CuO₄VZn [Imma] | r2SCAN+U | ρ 5.50 g/cm^3 | energy relative to competing phases 52 meV per atom
BeCu₂GeSe₄ [I-4] | r²SCAN | ρ 5.38 g/cm^3 | energy relative to competing phases 8 meV per atom | crystal binding energy relative to isolated atoms 3.66 eV/atom
CrNOV [Pmm2] | r²SCAN | ρ 5.94 g/cm^3 | energy relative to competing phases 201 meV per atom | crystal binding energy relative to isolated atoms 5.44 eV/atom
arsenious oxide [P2₁] | r2SCAN+D4 | ρ 4.08 g/cm^3 | energy relative to competing phases 6 meV per atom [lab value: As2O3 (arsenolite, Fd-3m): density 3.87 g/cm³ (298 K, X-ray density)]
BrCd₂IO₄Sb₂ [Pm] | r2SCAN+rVV10 | ρ 6.20 g/cm^3 | energy relative to competing phases 13 meV per atom | crystal binding energy relative to isolated atoms 3.53 eV/atom
MgPb₄S₅ [C2/m] | r2SCAN+rVV10 | ρ 6.86 g/cm^3 | crystal binding energy relative to isolated atoms 3.80 eV/atom
strontium monotelluride [P6₃/mmc] | r²SCAN | ρ 4.68 g/cm^3 | energy relative to competing phases 63 meV per atom | crystal binding energy relative to isolated atoms 4.01 eV/atom [lab value: SrTe (Fm-3m): cohesive energy 660 kJ/mol (heats of formation); SrTe (rock-salt, Fm-3m): density 4.83 g/cm³]
Co₇Fe₈Ni [Pm-3m] | r²SCAN | ρ 8.34 g/cm^3 | energy relative to competing phases 21 meV per atom | crystal binding energy relative to isolated atoms 4.88 eV/atom | DOS(EF) 0.54 per eV per atom
chalcopyrite BCuSe₂ | r²SCAN | ρ 5.71 g/cm^3 | energy relative to competing phases 42 meV per atom | crystal binding energy relative to isolated atoms 3.97 eV/atom
211 MAX phase AlCNb₂ | r²SCAN | ρ 6.41 g/cm^3 | energy relative to competing phases 1 meV per atom | crystal binding energy relative to isolated atoms 6.61 eV/atom | DOS(EF) 0.39 per eV per atom [lab value: density 6.34 g/cm³ (polycrystal)]
Ag2CdGeTe2Se2 [C2] | r2SCAN+rVV10 | ρ 5.91 g/cm^3 | energy relative to competing phases 33 meV per atom | crystal binding energy relative to isolated atoms 3.00 eV/atom
CuOPY [P4/nmm] | r²SCAN | ρ 5.42 g/cm^3 | energy relative to competing phases 49 meV per atom | crystal binding energy relative to isolated atoms 5.50 eV/atom | DOS(EF) 0.34 per eV per atom
Ge₂InS [P-3m1] | r2SCAN+rVV10 | ρ 4.92 g/cm^3 | energy relative to competing phases 17 meV per atom | crystal binding energy relative to isolated atoms 3.80 eV/atom
Cs2SnH6 [Fm-3m] | r²SCAN | ρ 3.63 g/cm^3 | crystal binding energy relative to isolated atoms 2.17 eV/atom
orthorhombic calcium titanium trioxide [Pnma] | r²SCAN | ρ 4.05 g/cm^3 | energy relative to competing phases -32 meV per atom | crystal binding energy relative to isolated atoms 6.51 eV/atom [lab value: density 4 g/cm³ (perovskite, approximate)]
V₂CH [P-3m1] | r²SCAN | ρ 5.70 g/cm^3 | energy relative to competing phases 24 meV per atom | DOS(EF) 0.44 per eV per atom
Ca9N [P-3m1], no spin | r²SCAN | ρ 1.71 g/cm^3 | DOS(EF) 0.979 per eV per atom
BiMg₃Sm [P4/nmm] | r²SCAN | ρ 5.60 g/cm^3 | DOS(EF) 0.561 per eV per atom
Ba₂O₇Zn₅ [Cmc2₁] | r²SCAN | ρ 6.19 g/cm^3 | energy relative to competing phases 35 meV per atom | crystal binding energy relative to isolated atoms 4.20 eV/atom
Au₄Sc₃Ta₃ [P4/mmm] | GGA-PBEsol | ρ 13.29 g/cm^3 | energy relative to competing phases 79 meV per atom | DOS(EF) 0.73 per eV per atom
ordered PtHg₀.₂₅Zn₀.₇₅ [Pmmm] | r²SCAN | ρ 16.17 g/cm^3 | energy relative to competing phases 47 meV per atom | crystal binding energy relative to isolated atoms 3.89 eV/atom | DOS(EF) 0.24 per eV per atom
N₄NbTi₂ [Cmmm] | GGA-PBEsol | ρ 5.43 g/cm^3 | energy relative to competing phases 201 meV per atom | DOS(EF) 0.22 per eV per atom
CsGeMgRbTe₄ [I222] | r2SCAN+rVV10 | ρ 4.74 g/cm^3 | energy relative to competing phases 5 meV per atom | crystal binding energy relative to isolated atoms 3.06 eV/atom
Mo2Si2O7 [C2/m] | r2SCAN+U | ρ 4.61 g/cm^3 | energy relative to competing phases 24 meV per atom
ZnGa3As4 [I-42m] | r²SCAN | ρ 5.28 g/cm^3 | energy relative to competing phases 50 meV per atom | crystal binding energy relative to isolated atoms 3.02 eV/atom | DOS(EF) 0.30 per eV per atom
CdZn2As2 [I41/acd] | r²SCAN | ρ 5.92 g/cm^3 | energy relative to competing phases 24 meV per atom | crystal binding energy relative to isolated atoms 2.13 eV/atom
Al₄As₂CaIr [R-3m] | r²SCAN | ρ 5.07 g/cm^3 | energy relative to competing phases 13 meV per atom | crystal binding energy relative to isolated atoms 4.55 eV/atom | DOS(EF) 0.10 per eV per atom
CsInRbSb₂ [Pnma] | r2SCAN+rVV10 | ρ 4.46 g/cm^3 | energy relative to competing phases 38 meV per atom | crystal binding energy relative to isolated atoms 2.49 eV/atom
Ru₂Ta₃ [C2/m] | r²SCAN | ρ 15.42 g/cm^3 | energy relative to competing phases 29 meV per atom | crystal binding energy relative to isolated atoms 7.65 eV/atom | DOS(EF) 0.67 per eV per atom
Fe5Co6Al [Immm] | r²SCAN | ρ 7.99 g/cm^3 | energy relative to competing phases 1 meV per atom | crystal binding energy relative to isolated atoms 4.88 eV/atom | DOS(EF) 0.19 per eV per atom
Lu3ZrN4 [Pm-3m] | r²SCAN | ρ 10.87 g/cm^3 | energy relative to competing phases 7 meV per atom | crystal binding energy relative to isolated atoms 6.78 eV/atom | DOS(EF) 0.13 per eV per atom
MgAs2Se4 [C2/m] | r²SCAN | ρ 4.46 g/cm^3 | energy relative to competing phases 26 meV per atom | crystal binding energy relative to isolated atoms 3.00 eV/atom